Simulation summary

At the r²SCAN+U level, the (130) surface of Ti2O3 (space group Immm) (on: cation) shows an adsorption energy of NH3 at a cation site of -1.06 eV.
At the r²SCAN+U level, the (1 1 0) cobalt dioxide surface (space group I4_1/amd, #141) (on: cation) (remark: with the NH3 split) shows an adsorption energy of NH3 at a cation site of -1.34 eV.
According to r²SCAN+U, the (13-1) surface of MoTeO6 (space group C2/c) has an adsorption energy of NH3 at a cation site of -1.64 eV.
According to r²SCAN+U, the (0 0 1) trivanadium heptoxide surface (space group P2_1/c, #14) (on: cation) has an adsorption energy of NH3 at a cation site of -1.37 eV.
At the DFT (r2SCAN) level, the (1 1 1) titanium dioxide-II surface (on: cation) shows an adsorption energy of NH3 at a cation site of -1.38 eV.